First-principles data

formula  case  functional  r(H–O) for the bond made in the reaction [angstrom]  Mayer bond order (MBO) of the H–O bond created during the reaction
the reactant complex of the gas-phase protolysis Ta(CH3O)5 + HCOOH → Ta(CH3O)4(HCOO) + CH3OH  singlet  ωB97X-D3(BJ)  1.66  0.10